{"formula": "a-InGaZnO4 containing one V_O (cooling rate = 270 K/ps)", "case": "168-atom sample no. 7", "xc": "HISS", "remark": "a learned potential made the glass; not checked against measurements; corrected for the glass's own relaxation", "depth of the thermodynamic transition level ε(+2/0) below the CBM, using the most stable site for each charge [eV]": 0.04}